HSE06 hybrid DFT predicts that orthorhombic VW3N4(1 0 0) in #44 (7.1 Å thick layer) has a mean density of states in a window of roughly ±0.2 eV centred on EF of 0.295 states/eV per atom.

r2SCAN meta-GGA predicts that monoclinic In8Sn3(1 1 0) in #12 (8.7 Å thick layer) has a mean density of states in a window of roughly ±0.2 eV centred on EF of 0.330 states/eV per atom.

r2SCAN+SOC gives the (10-11) surface of Au2AgZn4 in R-3m (11.1 Å film) a mean density of states in a window of roughly ±0.2 eV centred on EF of 0.295 states/eV per atom.

HSE06 hybrid DFT predicts that tetragonal MnNiP(1 0 0) in #129 (8.4 Å thick layer) has a mean density of states in a window of roughly ±0.2 eV centred on EF of 0.262 states/eV per atom, a spin polarization around the Fermi energy of 27.45 % and a largest on-site spin moment of 4.262 Bohr magnetons.